rhombohedral Sc₂GaC [No. 160] by rMS-RPBEl -> volume 18 Å³/atom
stannite-type CuZn₂InS₄, uniaxial strain ∥ [110]: +2.4% by PBEsol+D3(BJ) -> volume 20 Å³/atom
monoclinic Li₃ClIBr [No. 9] by r2SCAN+SOC -> volume 26 Å³/atom
orthorhombic In₃SbP₃As [No. 38] by r2SCAN meta-GGA -> volume 26 Å³/atom